Crystal	Space group	Functional	Result
Li2CuAuO2	Fmmm	PBEsol	mass density 7.009 g/cc; mean NN distance 1.914 Å; cell length a 3.864 Å; unit-cell edge length b 11.93 Å; lattice parameter c 12.60 Å; mean Cu–neighbor distance (2 nearest neighbors) 1.840 Å
HfZrSn4S8Se4	Cm	r²SCAN+D3(BJ)	mass density 5.099 g/cc; mean NN distance 2.593 Å; cell length a 36.65 Å; unit-cell edge length b 3.706 Å; lattice parameter c 6.413 Å; lattice angle β of the conventional cell 100.1 °
HfGeO4	Ima2, #46	PBE	mass density 3.212 g/cc; mean NN distance 1.812 Å; cell length a 5.884 Å; unit-cell edge length b 10.50 Å; lattice parameter c 10.54 Å; mean Ge–neighbor distance (4 nearest neighbors) 1.763 Å
Ta2Ag3W3	R-3m, #166	PBE	mass density 15.08 g/cc; mean NN distance 2.805 Å; cell length a 9.155 Å; lattice parameter c 5.631 Å; mean Ta–neighbor distance (8 nearest neighbors) 2.807 Å; mean Ag–neighbor distance (8 nearest neighbors) 2.807 Å
AlGaPAs	Pm, #6	PBEsol	mass density 3.915 g/cc; mean NN distance 2.383 Å; cell length a 5.553 Å; unit-cell edge length b 3.933 Å; lattice parameter c 7.868 Å; lattice angle β of the conventional cell 90.00 °
InGaSc2O6	Cm	PBEsol	mass density 5.158 g/cc; mean NN distance 1.975 Å; cell length a 12.01 Å; unit-cell edge length b 3.186 Å; lattice parameter c 6.523 Å; lattice angle β of the conventional cell 107.0 °
SiC3	P-4m2, #115	PBEsol	mass density 3.349 g/cc; mean NN distance 1.685 Å; mean Si–neighbor distance (4 nearest neighbors) 1.831 Å; mean C–neighbor distance (4 nearest neighbors) 1.702 Å
ZrSnGeSi3N8	Pm, #6	PBE	mass density 4.448 g/cc; mean NN distance 1.823 Å; cell length a 7.971 Å; unit-cell edge length b 3.116 Å; lattice parameter c 8.000 Å; lattice angle β of the conventional cell 115.9 °